First-principles data

According to LAK, an O vacancy in a stack of amorphous Al2O3 between TiN(001) electrodes (6.8 Å from the electrode's outer plane at interface 2, in the amorphous Al2O3, at a site bonded to 3 Al, 8.6×10¹³ per cm²) (remark: one site in one model; not checked against measurements) has an E_scav of this O onto an interior N site of the electrode, that N pushed towards or into the interface (negative = favourable) of 5.89 eV.